When Pt replacing Zr in monoclinic zirconia (charge +1, spin 1/2, about C1 symmetry, nucleus: Zr with 7 O at 2.03 to 2.38 Å, 2.38 Å from the atom with the most spin) is calculated with DD-PBE0 on HSE06 geometries (remark: not checked against measurements), the C$_Q$(⁹¹Zr) is -44.1 MHz. When a W–Al defect pair (W$_{\mathrm{Hf}}$–Al$_{\mathrm{Hf}}$) in ordered Hf$_{0.5}$Zr$_{0.5}$O$_2$ in #7 (polar orthorhombic phase, Hf and Zr in alternate (001) planes, charge -1, spin 1, about C1 symmetry, nucleus: Zr with 7 O at 2.09 to 2.29 Å, 3.38 Å from the atom with the most spin) is calculated with HSE (remark: not checked against measurements), the C$_Q$(⁹¹Zr) is 30.9 MHz and the η$_Q$ is 0.47.